{"compound": "SnCd3STe3", "space_group": "P3m1", "system": "+1.6% biaxial strain in the (11-20) plane, other dimensions held", "method": "MS0", "energy relative to the unstrained cell [meV/atom]": 2.983, "mean in-plane stress, positive in tension [GPa]": 1.022}
{"compound": "RbUO3Cl", "space_group": "P21/m", "system": "ε = +3% along [100], all other strain components zero", "method": "PET-OMat-S (machine-learned potential)", "energy relative to the unstrained cell [meV/atom]": 2.733, "uniaxial stress, positive in tension [GPa]": 1.278}
{"compound": "ordered Hg0.2Zn0.8S0.4Te0.6", "space_group": "R3m", "system": "under biaxial strain of +1% in the (0001) plane, other dimensions fixed", "method": "r2SCAN", "energy relative to the unstrained cell [meV/atom]": 1.773, "mean in-plane stress, positive in tension [GPa]": 1.153}
{"compound": "GaAl2As3 (gallium aluminum arsenide)", "space_group": "P3m1", "system": "under biaxial strain of +3.6% in the (0001) plane, other dimensions fixed", "method": "PET-OMat-S+D3(BJ) (machine-learned potential)", "energy relative to the unstrained cell [meV/atom]": 30.33, "mean in-plane stress, positive in tension [GPa]": 5.449}